Computed values

According to r²SCAN, Au3InSn3 in R-3 has an electrons per atom (filled shells, Sn 5s) of 1.7, a band centre from the Fermi level (filled shells, Sn 5s) of -6.95 eV, an electrons per atom (filled shells, Sn 5p) of 2.5 and a band centre from the Fermi level (filled shells, Sn 5p) of -3.40 eV.

At the r²SCAN level, PdAgS$_4$ in P2/c, No. 13 shows an electrons per atom (filled shells, Ag 4d) of 9.8, a band centre from the Fermi level (filled shells, Ag 4d) of -3.75 eV, an electrons per atom (filled shells, Pd 4d) of 9.0, a band centre from the Fermi level (filled shells, Pd 4d) of -2.86 eV, an electrons per atom (filled shells, S 3p) of 4.3 and a band centre from the Fermi level (filled shells, S 3p) of -3.82 eV.